DFT results

formula; case; functional; remark; result
InP (F-43m) with Al replacing 3.12% of the In atoms (6.1×10²⁰ cm⁻³); neutral dopant repeated periodically, cell clamped at the dopant-free r2SCAN+rVV10 lattice, SO coupling ignored; TASK on r²SCAN geometries; not checked against measurements; "doping-induced valence band edge shift (aligned at the host cores) -0.024 eV; valence-band-edge spectral weight after doping 98 %; Al contribution to the valence band maximum 0.3 %; change in CBM energy due to doping, with the host atom cores as reference 0.015 eV; band-unfolding weight of the CBM state 100 %; Al-projected weight of the conduction-band edge 0.7 %"
CdTe (F-43m) with Na replacing 6.25% of the Cd atoms (9.0×10²⁰ cm⁻³); neutral dopant repeated periodically, cell clamped at the dopant-free r2SCAN+rVV10 lattice, SO coupling ignored; HSE06 on r²SCAN geometries; not checked against measurements; "doping-induced valence band edge shift (aligned at the host cores) 0.073 eV; valence-band-edge spectral weight after doping 97 %; Na contribution to the valence band maximum 0.1 %; change in CBM energy due to doping, with the host atom cores as reference 0.186 eV; band-unfolding weight of the CBM state 94 %; Na-projected weight of the conduction-band edge 0.5 %"
selenium-doped In2O3 (Ia-3) with [Se_O] = 1.9×10²¹ cm⁻³ (4.17% of that sublattice); non-SOC calculation, ordered array of neutral impurities, host at its undoped r2SCAN lattice constants; LAK on r²SCAN geometries; not checked against measurements; "doping-induced valence band edge shift (aligned at the host cores) -0.051 eV; valence-band-edge spectral weight after doping 85 %; Se contribution to the valence band maximum 0.5 %; change in CBM energy due to doping, with the host atom cores as reference 0.194 eV; band-unfolding weight of the CBM state 93 %; Se-projected weight of the conduction-band edge 2.6 %"
heavily silicon-doped AlAs (F-43m, 1.4×10²¹ dopant atoms/cm³ on 6.25% of the aluminum sites); non-SOC calculation, ordered array of neutral impurities, host at its undoped r2SCAN lattice constants; TASK on r²SCAN geometries; not checked against measurements; "doping-induced valence band edge shift (aligned at the host cores) -0.054 eV; valence-band-edge spectral weight after doping 99 %; Si contribution to the valence band maximum 0.7 %; change in CBM energy due to doping, with the host atom cores as reference -0.157 eV; band-unfolding weight of the CBM state 98 %; Si-projected weight of the conduction-band edge 8.2 %"
GaP (F-43m) with Mg on 6.25% of the Ga sites (1.5×10²¹ cm⁻³); periodic array of neutral dopants, at the undoped r2SCAN lattice, no spin-orbit coupling; r²SCAN; not checked against measurements; "doping-induced valence band edge shift (aligned at the host cores) 0.098 eV; valence-band-edge spectral weight after doping 96 %; Mg contribution to the valence band maximum 0.8 %; change in CBM energy due to doping, with the host atom cores as reference 0.110 eV; band-unfolding weight of the CBM state 96 %; Mg-projected weight of the conduction-band edge 0.7 %"
GaP (F-43m) with Ge on 1.56% of the Ga sites (3.9×10²⁰ cm⁻³); periodic array of neutral dopants, at the undoped r2SCAN lattice, no spin-orbit coupling; r²SCAN; "not checked against measurements; its carriers are neither clearly free nor bound"; "doping-induced valence band edge shift (aligned at the host cores) -0.017 eV; valence-band-edge spectral weight after doping 100 %; Ge contribution to the valence band maximum 0.2 %"
fluorine-doped GeO2 in the rutile (P42/mnm) structure (F on 1.04% of O sites, 7.5×10²⁰ F atoms per cm³); non-SOC calculation, ordered array of neutral impurities, host at its undoped r2SCAN lattice constants; TASK on r²SCAN geometries; not checked against measurements; "doping-induced valence band edge shift (aligned at the host cores) -0.027 eV; valence-band-edge spectral weight after doping 98 %; F contribution to the valence band maximum 0.1 %; change in CBM energy due to doping, with the host atom cores as reference -0.072 eV; band-unfolding weight of the CBM state 99 %; F-projected weight of the conduction-band edge 0.3 %"
AlP (F-43m) with Se on 1.56% of the P sites (3.8×10²⁰ cm⁻³); periodic array of neutral dopants, at the undoped r2SCAN lattice, no spin-orbit coupling; TASK on r²SCAN geometries; not checked against measurements; "doping-induced valence band edge shift (aligned at the host cores) -0.024 eV; valence-band-edge spectral weight after doping 98 %; Se contribution to the valence band maximum 0.4 %; change in CBM energy due to doping, with the host atom cores as reference -0.047 eV; band-unfolding weight of the CBM state 99 %; Se-projected weight of the conduction-band edge 1.2 %"
heavily carbon-doped BAs (F-43m, 1.1×10²¹ dopant atoms/cm³ on 3.12% of the boron sites); non-SOC calculation, ordered array of neutral impurities, host at its undoped r2SCAN lattice constants; LAK on r²SCAN geometries; not checked against measurements; "doping-induced valence band edge shift (aligned at the host cores) -0.067 eV; valence-band-edge spectral weight after doping 99 %; C contribution to the valence band maximum 1.5 %; change in CBM energy due to doping, with the host atom cores as reference -0.128 eV; band-unfolding weight of the CBM state 90 %; C-projected weight of the conduction-band edge 6.2 %"
InAs (F-43m) with Sb on 6.25% of the As sites (1.1×10²¹ cm⁻³); periodic array of neutral dopants, at the undoped r2SCAN+rVV10 lattice, no spin-orbit coupling; LAK on r²SCAN geometries; not checked against measurements; "doping-induced valence band edge shift (aligned at the host cores) 0.070 eV; valence-band-edge spectral weight after doping 97 %; Sb contribution to the valence band maximum 11 %; change in CBM energy due to doping, with the host atom cores as reference 0.088 eV; band-unfolding weight of the CBM state 98 %; Sb-projected weight of the conduction-band edge 2.7 %"
Sb-doped Si3Ge (P-4m2, 1.04% of Si sites substituted, 3.8×10²⁰ cm⁻³); ordered alloy, charge-neutral dopants repeated periodically, Si_2Ge_2-coordinated site, cell at the pristine-host r2SCAN lattice, site symmetry mm2 (C2v), spin-orbit omitted; LAK on r²SCAN geometries; "not checked against measurements; another form is close in energy, and other methods may prefer it"; "doping-induced valence band edge shift (aligned at the host cores) -0.020 eV; valence-band-edge spectral weight after doping 100 %; Sb contribution to the valence band maximum 1.3 %; change in CBM energy due to doping, with the host atom cores as reference -0.038 eV; band-unfolding weight of the CBM state 100 %; Sb-projected weight of the conduction-band edge 2.1 %"
SiGe (F-43m) with S replacing 1.56% of the Ge atoms (3.7×10²⁰ cm⁻³); chemically ordered alloy, ordered neutral dopants, lattice constants fixed at pristine r2SCAN values, dopant site symmetry -43m, SOC neglected; HSE06 on r²SCAN geometries; "not checked against measurements; another form is close in energy, and other methods may prefer it; its carriers are neither clearly free nor bound"; "doping-induced valence band edge shift (aligned at the host cores) -0.045 eV; valence-band-edge spectral weight after doping 97 %; S contribution to the valence band maximum 0.6 %"
Pb-doped ZnO (P63mc, 1.39% of Zn sites substituted, 5.9×10²⁰ cm⁻³); non-SOC calculation, ordered array of neutral impurities, host at its undoped r2SCAN lattice constants; TASK on r²SCAN geometries; not checked against measurements; "doping-induced valence band edge shift (aligned at the host cores) 0.007 eV; valence-band-edge spectral weight after doping 97 %; Pb contribution to the valence band maximum 0.0 %; change in CBM energy due to doping, with the host atom cores as reference 0.209 eV; band-unfolding weight of the CBM state 83 %; Pb-projected weight of the conduction-band edge 4.3 %"
SnO2:I (P42/mnm, 3.12% of the O sublattice, [I] = 1.7×10²¹ cm⁻³); neutral dopant superlattice, lattice fixed at the undoped r2SCAN value, Cs site, without SOC; TASK on r²SCAN geometries; "not checked against measurements; the host is distorted throughout the cell; another form is close in energy, and other methods may prefer it"; "doping-induced valence band edge shift (aligned at the host cores) -0.220 eV; valence-band-edge spectral weight after doping 66 %; I contribution to the valence band maximum 4.5 %; change in CBM energy due to doping, with the host atom cores as reference -0.033 eV; band-unfolding weight of the CBM state 93 %; I-projected weight of the conduction-band edge 3.0 %"
AlP (F-43m) with Se replacing 3.12% of the P atoms (7.6×10²⁰ cm⁻³); non-SOC calculation, ordered array of neutral impurities, host at its undoped r2SCAN lattice constants; TASK on r²SCAN geometries; not checked against measurements; "doping-induced valence band edge shift (aligned at the host cores) -0.061 eV; valence-band-edge spectral weight after doping 99 %; Se contribution to the valence band maximum 1.2 %; change in CBM energy due to doping, with the host atom cores as reference -0.078 eV; band-unfolding weight of the CBM state 99 %; Se-projected weight of the conduction-band edge 1.9 %"
hafnium-doped TiO2 in the anatase (I41/amd) structure (Hf on 1.56% of Ti sites, 4.6×10²⁰ Hf atoms per cm³); non-SOC calculation, ordered array of neutral impurities, host at its undoped r2SCAN lattice constants; r²SCAN; not checked against measurements; "doping-induced valence band edge shift (aligned at the host cores) -0.005 eV; valence-band-edge spectral weight after doping 100 %; Hf contribution to the valence band maximum 0.1 %; change in CBM energy due to doping, with the host atom cores as reference 0.012 eV; band-unfolding weight of the CBM state 99 %; Hf-projected weight of the conduction-band edge 0.2 %"